GaPd4Si (1 0 2) surface (#26), slab: large
functional: r²SCAN
adsorption energy of H by r2SCAN: -0.59 eV
adsorption energy of S by r2SCAN: -1.419 eV
adsorption energy of H less that of S by r2SCAN: 0.83 eV

CeRhGa (Pnma)
functional: r²SCAN
volume: 19.9 Å³ per atom

Rh8ScLuB8 (#115)
functional: r²SCAN
magnetic moment: 0.00 μB per atom

GeSi3 (#115)
functional: r²SCAN
magnetic moment: 0.00 μB per atom

Zr8V15O52(AsO4) (R3)
functional: HSE
calculated band gap: 4.09 eV

Pb3As2 (R-3m), compare: elements
functional: RPBE
volume in RPBE: 32.11 Å³ per atom
formation energy in RPBE: -0.030 eV per atom

InMg5 (#155)
functional: r²SCAN
magnetic moment: 0.00 μB per atom

Ti3Se4 (#176)
functional: r²SCAN
magnetic moment: 0.01 μB per atom

Pd8Fe (2 1 1) surface (#139)
functional: r²SCAN
surface energy: 1.79 J/m²

OsZn8Ge7As12P4 (P1)
functional: r²SCAN
magnetic moment: 0.00 μB per atom

Cu2Ni15Sc2 (#166)
functional: r²SCAN
volume: 11.9 Å³ per atom

WSi35C36 (#156)
functional: r²SCAN
density: 3.53 g/cm³
energy above competing phases: 63 meV/atom
cohesive energy: 6.42 eV/atom